First-principles data

compound  case  method  average Ba-N bond distance [angstrom]  average Ba-C bond distance [angstrom]  average bridged Ba–Ba distance [angstrom]  shortest intermolecular H···H distance [angstrom]  shortest intermolecular d(N···H) [angstrom]  shortest intermolecular d(C···H) [angstrom]
solid Ba2(C9H19N4)4 (C9H19N4 has SMILES CC(=CC(C)=NN(C)C)[N-]N(C)C)  molecular crystal, space group P-1, 1 formula unit per primitive cell  rev-vdW-DF2  2.896  3.137  4.141  2.10  2.61  2.76